Within r²SCAN+D3(BJ), NbHfSe₄ (P2/m, monoclinic) is found to have a ΔH_f of -1.21 eV atom⁻¹.
Within r2SCAN meta-GGA, Sc₂O₂S (Immm, orthorhombic) is found to have a ΔH_f of -3.35 eV atom⁻¹. In the lab, Sc2O2S (hexagonal, P63/mmc) shows a formation enthalpy of -1828 kJ/mol, or -3.789 eV/atom (298 K).
scheelite ZrGeO₄ was studied in HSE06 hybrid DFT (remark: doubtful: it includes the strain energy of another functional's geometry), where its ΔH_f equals -2.72 eV atom⁻¹.
Within rVV10, In₂Sb₂Te₃Se₃ (Pm, monoclinic) is found to have a ΔH_f of -0.26 eV atom⁻¹.
Within GGA-PBEsol, Ga₃RuMg₂ (R-3m, rhombohedral) is found to have a ΔH_f of -0.31 eV atom⁻¹.
Within GGA-PBEsol, W₂Ti (Fd-3m, cubic) is found to have a ΔH_f of 0.05 eV atom⁻¹.
GaCsSe₂ (C2/c, monoclinic) was studied in GGA-PBEsol, where its ΔH_f equals -0.97 eV atom⁻¹.
Within PET-OMat-S (machine-learned potential), W6Ge2P (P-62m) is found to have a ΔH_f of 0.12 eV atom⁻¹.
SnNi₂Pd (P4/mmm, tetragonal) was studied in r2SCAN meta-GGA, where its ΔH_f equals -0.21 eV atom⁻¹.
Zn₅CaTe₆ (P-31m, trigonal) was studied in r²SCAN+SOC, where its ΔH_f equals -0.44 eV atom⁻¹.
AgAu₅ (P-6m2, hexagonal) was studied in PET-OMAD-S (machine-learned potential), where its ΔH_f equals -0.01 eV atom⁻¹.
Within PET-OMat-S (machine-learned potential), Al₅RhRu₄ (P4/mmm, tetragonal) is found to have a ΔH_f of -0.73 eV atom⁻¹.
AlAuS₂ (P4₂/m, tetragonal) was studied in r²SCAN+D3(BJ), where its ΔH_f equals -0.79 eV atom⁻¹.
Pd₄Se₃S₅ (P3m1, trigonal) was studied in HSE06+D3(BJ), where its ΔH_f equals -0.33 eV atom⁻¹.
Within rev-vdW-DF2, Sn₂GeSi₉ (P3m1, trigonal) is found to have a ΔH_f of 0.14 eV atom⁻¹.
TaCsO₃ (Cmmm, orthorhombic) was studied in HSE06 hybrid DFT, where its ΔH_f equals -2.52 eV atom⁻¹.
Within AM05, Ga₂Na₆As₃P (Cm, monoclinic) (remark: doubtful: it includes the strain energy of another functional's geometry) is found to have a ΔH_f of -0.40 eV atom⁻¹.
In₂ZnS₂Se₂ (P1, triclinic) was studied in HSE06 hybrid DFT, where its ΔH_f equals -0.75 eV atom⁻¹.
Y2InCu3 (P4mm) was studied in GGA-PBEsol, where its ΔH_f equals -0.19 eV atom⁻¹.
Within r²SCAN+rVV10, ZrTi₃ (Cmmm, orthorhombic) (remark: doubtful: it includes the strain energy of another functional's geometry) is found to have a ΔH_f of 0.12 eV atom⁻¹.
Within r²SCAN+rVV10, Mg₇S₂Se₃Te₂ (R3m, rhombohedral) is found to have a ΔH_f of -1.36 eV atom⁻¹.
GaZn₂NO₂ (Cmc2₁, orthorhombic) was studied in GGA-PBEsol, where its ΔH_f equals -1.17 eV atom⁻¹.
Within rev-vdW-DF2, SiSb₂S₄ (R-3m, rhombohedral) is found to have a ΔH_f of -0.27 eV atom⁻¹.
Within r2SCAN meta-GGA, InPt₂MgBa (I-4m2, tetragonal) is found to have a ΔH_f of -0.83 eV atom⁻¹.
CdHgSnGeAs4 (I-4) was studied in WC (remark: doubtful: it includes the strain energy of another functional's geometry), where its ΔH_f equals 0.01 eV atom⁻¹.
LaSc (P-3m1, trigonal) was studied in WC (remark: doubtful: it includes the strain energy of another functional's geometry), where its ΔH_f equals 0.08 eV atom⁻¹.
Ti3Fe (Immm) was studied in GGA-PBEsol, where its ΔH_f equals -0.21 eV atom⁻¹.
Mg₂PbGeBi₄ (I-4, tetragonal) was studied in SCAN+rVV10, where its ΔH_f equals 0.07 eV atom⁻¹.
Within DFT-LDA, Th₂NAsO (P3m1, trigonal) is found to have a ΔH_f of -2.52 eV atom⁻¹.
Al₂CuTi₃ (P2/m, monoclinic) was studied in DFT-LDA (remark: doubtful: it includes the strain energy of another functional's geometry), where its ΔH_f equals -0.29 eV atom⁻¹.
GaIn₃Sc₂N₆ (C2/m, monoclinic) was studied in r²SCAN+D3(BJ), where its ΔH_f equals -0.75 eV atom⁻¹.
Within SevenNet-l3i5 (machine-learned potential), Ni₃Ir₃Fe₃VNb₂ (P-1, triclinic) is found to have a ΔH_f of -0.29 eV atom⁻¹.